formula	system	method	remark	result
low-density amorphous InGaZnO$_4$ (4.75 g/cm³)	In atom (bonded to 5 O; 3.90 Å from the defect) at interstitial H (charge +1; as a hydroxyl; nearest metals Zn at 2.4 Å, In at 2.5 Å, Zn at 2.6 Å, Ga at 3.3 Å and Ga at 3.7 Å)	r²SCAN	such values missed their lab check, which had only other elements; a learned potential made the glass	quadrupole coupling constant C_Q of ¹¹⁵In 385 MHz; quadrupolar asymmetry 0.31
a-In–Ga–Zn–O with cation ratio In:Ga:Zn = 2:1:1	In atom (bonded to 6 O; 2.61 Å from the defect) at interstitial H (charge -1; as a hydroxyl; nearest metals In at 2.6 Å, In at 2.6 Å, Ga at 2.6 Å, In at 3.0 Å and In at 3.1 Å)	HSE06 on r²SCAN geometries	such values missed their lab check, which had only other elements; a learned potential made the glass; it may ionize in a larger cell; metals trap two of the electrons, and in HSE06 such forms are almost never as stable as charge +1; includes a lasting rearrangement of the glass	quadrupole coupling constant C_Q of ¹¹⁵In 205 MHz
a-In–Ga–Zn–O with cation ratio In:Ga:Zn = 4:1:1	In atom (bonded to 6 O; 3.92 Å from the defect) at interstitial H (charge +1; as a hydroxyl; nearest metals Zn at 2.2 Å, Zn at 2.3 Å, In at 2.7 Å, In at 2.7 Å and In at 2.8 Å)	r²SCAN	such values missed their lab check, which had only other elements; a learned potential made the glass; includes a lasting rearrangement of the glass; the sign means little, as η is near 1	quadrupole coupling constant C_Q of ¹¹⁵In 168 MHz; quadrupolar asymmetry 0.97
amorphous In$_2$O$_3$	In atom (bonded to 5 O; to 6 O without the defect; 2.71 Å from the defect) at interstitial H (charge -1; as a hydroxyl; nearest metals In at 2.6 Å, In at 2.7 Å, In at 2.8 Å, In at 2.8 Å and In at 3.1 Å)	HSE06 on r²SCAN geometries	such values missed their lab check, which had only other elements; a learned potential made the glass; it may ionize in a larger cell; metals trap two of the electrons, and in HSE06 such forms are almost never as stable as charge +1; includes a lasting rearrangement of the glass	quadrupole coupling constant C_Q of ¹¹⁵In 375 MHz